We ran RPBE + transition-state theory with a kT/h prefactor on a Si DB backed by three O atoms near the Si(001)/SiO2 interface (3.1 Å into the amorphous SiO2 from interface 1, total charge 0, reaction: Si• + H2O → Si-OH + H) (remark: one path at one site in one model; the bonds that change differ from those named; the released atom ends up bonded, not free; not checked against measurements) and found that its decadic logarithm of the ZPVE-corrected rate constant of the reverse reaction in s⁻¹ at 125 °C is -4.2 and its decadic logarithm of the ZPVE-corrected rate constant of the reverse reaction in s⁻¹ at 400 °C is 3.0.
When a Si dangling bond bonded to three C atoms near the interface between nitrided SiO2 and the polar faces of 4H-SiC (0.7 Å into the 4H-SiC from interface 1, the Si face, (0001), of 4H-SiC against nitrided SiO2, total charge 0, reaction: Si-F + H2O → Si-OH + HF) is calculated with r2SCAN + transition-state theory with a kT/h prefactor (remark: one path at one site in one model; an end point may not be fully relaxed; not checked against measurements), the decadic logarithm of the ZPVE-corrected rate constant of the reverse reaction in s⁻¹ at 125 °C is -5.6 and the decadic logarithm of the ZPVE-corrected rate constant of the reverse reaction in s⁻¹ at 400 °C is 2.2.